Rb₂Zn₃(SeO₃)₄ in P2₁/c, no. 14, on the r2SCAN structure / mBJ / theoretical band gap 5.5 eV